Calculated properties

cesium silver manganese chloride (CsAgMnCl4) (P2_1/m) | HSE06 | calculated energy band gap: 4.44 eV
intermetallic Zr6AgIn5 (Cmmm) | r²SCAN | partial DOS of Zr 4d states at EF per eV and Zr atom: 1.10 | partial DOS of Ag 4d states at EF per eV and Ag atom: 0.096 | partial DOS of In 5s states at EF per eV and In atom: 0.009 | partial DOS of In 5p states at EF per eV and In atom: 0.24
yttrium gallium selenide (Y6GaSe5) (C2/m) | r²SCAN | electron occupation of the 4d subshell per yttrium atom: 2.1 | electron occupation of the 4s subshell per gallium atom: 1.2 | occupied Ga 4s band centre relative to EF: -6.42 eV | electron occupation of the 4p subshell per gallium atom: 2.6 | occupied Ga 4p band centre relative to EF: -1.50 eV | electron occupation of the 4p subshell per selenium atom: 4.6
intermetallic ScRu3Ga2 (P-3m1) | r²SCAN | mean Bader atomic volume of scandium: 9.1 Å3 | mean Bader atomic volume of ruthenium: 17.5 Å3 | mean Bader atomic volume of gallium: 12.2 Å3
intermetallic In12Sn3Bi (P4/mmm) | r²SCAN | N(EF) with SOC: 0.46 per eV per atom
La2Y2In (R-3m) | r²SCAN | CIELAB lightness: 84 | CIE a*: 1 | CIELAB b*: 0.00 | colour coordinate C* (CIELAB): 1
sodium strontium indium chloride (NaSrInCl6) (P-31c) | r2SCAN+rVV10 | in-plane (ab) hole effective mass: 13 mₑ | hole effective mass along the c axis: 1.6 mₑ
Cr2F5 (chromium(II,III) fluoride) (C2/c) | r2SCAN+U | elastic tensor component C44: 21.5 GPa | elastic tensor component C55: 47.5 GPa | elastic tensor component C66: 11.3 GPa | elastic tensor component C15: 0.7 GPa | elastic tensor component C25: -19.0 GPa | elastic tensor component C35: -6.1 GPa
Li4Sn3O8 (R-3m) | r²SCAN | mean Bader atomic volume of lithium: 3.3 Å3 | mean Bader atomic volume of tin: 9.9 Å3 | mean Bader atomic volume of oxygen: 15.9 Å3
Ni3P (trinickel phosphide) (Cmcm) | r²SCAN | volume-specific absorption cross-section σ_abs/V of a small sphere in H₂O (400–700 nm): 18 μm²/μm³ | volume-specific absorption cross-section σ_abs/V of a small sphere in H₂O (700–1350 nm): 5.0 μm²/μm³
intermetallic Mo6AlSn (Pm-3) | r²SCAN | average partial charge on molybdenum by Bader partitioning: -0.13 e | average partial charge on aluminum by Bader partitioning: 1.11 e | average partial charge on tin by Bader partitioning: -0.36 e
Li2SrGeO4 (lithium strontium germanate) (P3_121) | HSE06 | calculated energy band gap: 5.79 eV
defect chalcopyrite Al2HgSe4 (I-4) | r²SCAN | Pugh ratio (K/G): 1.82 | longitudinal speed of sound: 3.58 km s⁻¹ | speed of sound (transverse waves): 2.02 km s⁻¹ | Debye velocity: 2.24 km s⁻¹ | ΘD: 225 K | amorphous limit of the lattice thermal conductivity: 0.48 W/(m K)
intermetallic AgAu2Zn5 (I4/mmm) | r²SCAN | real part of the relative permittivity at 633 nm: -16 | absorptive part ε2 of the complex permittivity for 633 nm light: 17
Ta2C (tantalum hemicarbide) (P-31m) | r²SCAN | unscreened plasma frequency: 3.49 eV | rms band velocity at the Fermi level: 4.42 ×10⁵ m/s | λ × ρ0: 19.0 ×10⁻¹⁶ Ω m² | minimum plasma energy ħω_p: 3.22 eV | maximum plasma energy ħω_p: 3.97 eV | resistivity–mean free path product along the best axis: 14.7 ×10⁻¹⁶ Ω m²
intermetallic Hf2TaGa2 (P4/mbm) | r²SCAN | elastic tensor component C11: 277 GPa | elastic tensor component C12: 76.4 GPa | elastic tensor component C13: 104 GPa | elastic tensor component C33: 210 GPa | elastic tensor component C44: 123 GPa | elastic tensor component C66: 97.6 GPa